DFT results

Compound & Space group & System & Theory & Remark & Result & experiment \\
\hline
La6AlSb2 & P-62m & (10-10) surface, 14.7 Å film & optB88-vdW & - & WF 2.87 eV & - \\
Ru2Ir2Co & R3m & (11-20) surface, 6.7 Å film & DFT-PBEsol & - & magnetic moment 0.31 μB/atom & - \\
Ni2CuTe2S4 & Cm & - & DFT (LDA) & doubtful: it includes the strain energy of another functional's geometry & Ni$_{2}$CuTe$_{6}$–Ni$_{2}$CuS$_{6}$ mixing energy (C2/m endmembers as reference) 36.25 meV/atom & - \\
Zn2SeTe & I-42d & (110) surface, 10.4 Å film & r2SCAN+rVV10 & - & E$_{vac}$ − E$_{VBM}$ 5.67 eV & - \\
Co$_{2}$VGe$_{2}$ (cobalt vanadium germanide) & I4/mmm, No. 139 & - & DFT-r2SCAN & - & volume per atom 13.8 Å³/atom & - \\
Al$_{3}$CuNiPdY$_{3}$ & P3, No. 143 & neutral Pd-on-Al antisite, 27-atom cell & r2SCAN+rVV10 & - & electronic DOS in a window of about ±0.4 eV centered on the Fermi energy 0.649 states/eV per atom & - \\
ScZrS (scandium zirconium sulfide) & P4/nmm, No. 129 & neutral Sc-on-Zr antisite, 24-atom cell, from the pure elements & DFT-r2SCAN & - & formation enthalpy -0.29 eV & - \\
MgZnGa$_{4}$O$_{8}$ (magnesium zinc gallium oxide) & R3m, No. 160 & neutral O-site vacancy (next to 3 Ga and 1 Mg), 28-atom cell & B1WC & - & calculated largest gap near E$_{F}$ 2.711 eV; calculated energy gap between occupied and unoccupied states 2.711 eV & undoped Zn0.5Mg0.5Ga2O4 (alloy, spinel, Fd-3m): band gap = 4.75 eV (single crystal) \\
RhPdAs (rhodium palladium arsenide) & - & (100) thin film, about 8 Å thick (on the ordered crystal's own axes), with Ir for the outermost Rh & DFT-HSE06 & - & electronic DOS in a window of about ±0.2 eV centered on the Fermi energy 0.347 states/eV per atom & - \\
Hf2ZrNb2S10 & P3m1 & neutral S vacancy (site 9 of 10), 45-atom cell, from the pure elements & r2SCAN+D3(BJ) & - & formation enthalpy 2.10 eV & - \\
Y6Bi5Te & C2/m & (010) surface, 19.8 Å film & DFT-r2SCAN & - & mean nearest-neighbour (NN) spacing 3.107 Å; z$_{max}$ − z$_{min}$ of the slab's atomic positions 18.22 Å; shortest interatomic distance 3.010 Å & - \\
YSc$_{3}$In$_{3}$N$_{7}$ (yttrium scandium indium nitride) & Cm, No. 8 & Hg replacing In (site 2 of 3), 1 in 9 & MACE-MPA-0+D3(BJ) (machine-learned potential) & - & substitutional energy 2.04 eV & - \\
Ni$_{9}$ZnSb$_{2}$ (nickel zinc antimonide) & P4/mmm, No. 123 & - & DFT-r2SCAN & - & a-axis lattice constant 3.657 Å; cell length c 10.80 Å & - \\
Pd$_{5}$Ag$_{4}$ intermetallic & I4/mmm, No. 139 & (100) facet, 12.6 Å film & EAM (force field) & - & specific surface energy 1.47 J m⁻² & - \\
GdRuO$_{4}$ (gadolinium ruthenium oxide) & P2$_{1}$/c, No. 14 & (001) facet, 3.6 Å film & DFT-HSE06 & not the ground state; doubtful: it includes the strain energy of another functional's geometry & specific surface energy 0.98 J m⁻² & - \\
MgCdS2 & R3m & neutral Mg interstitial, 32-atom cell, from the pure elements & DFT-HSE06 & doubtful: it includes the strain energy of another functional's geometry & formation enthalpy 2.04 eV & - \\
Ti3InS6 & P-3m1 & - & GFN1-xTB (tight binding) & - & electronic DOS in a window of about ±0.4 eV centered on the Fermi energy 1.703 states/eV per atom & - \\
disilicon dinitride oxide & Cmc2$_{1}$, No. 36 & Cd replacing Si, 1 in 16 & DFT-HSE06 & - & calculated largest gap near E$_{F}$ 4.260 eV; calculated energy gap between occupied and unoccupied states 1.116 eV; net μ$_{spin}$ per cell 2 μ_B; maximum spin magnetic moment on a single atom 0.589 μ_B & - \\
Zn4SSePoTe & I-4 & - & DFT-HSE06 & doubtful: it includes the strain energy of another functional's geometry & formation energy -0.64 eV atom⁻¹ & - \\
V$_{2}$Ir$_{3}$Al intermetallic & P4/mmm, No. 123 & Ge replacing Al, 1 in 4 & DFT-r2SCAN & - & electronic DOS in a window of about ±0.4 eV centered on the Fermi energy 0.720 states/eV per atom & - \\
Ta$_{3}$W$_{2}$Ru intermetallic & P4/mmm, No. 123 & (110) facet, 6.8 Å film & DFT-r2SCAN & - & electronic DOS in a window of about ±0.2 eV centered on the Fermi energy 0.946 states/eV per atom & - \\
Ni$_{2}$Zn$_{3}$Ge (nickel zinc germanide) & Fd$\bar{3}$m, No. 227 & - & DFT (LDA) & - & electronic DOS in a window of about ±0.4 eV centered on the Fermi energy 0.333 states/eV per atom & - \\
V$_{3}$C$_{2}$ (vanadium carbide) & Cmcm, No. 63 & (010) facet, 13.9 Å film & DFT-r2SCAN & - & electronic DOS in a window of about ±0.2 eV centered on the Fermi energy 0.546 states/eV per atom & - \\
HfTi2NbN4 & P4mm & As substituting for N (next to 1 Hf, 4 Nb and 1 Ti), 1 in 16 & DFT-HSE06 & - & substitutional energy 3.73 eV & - \\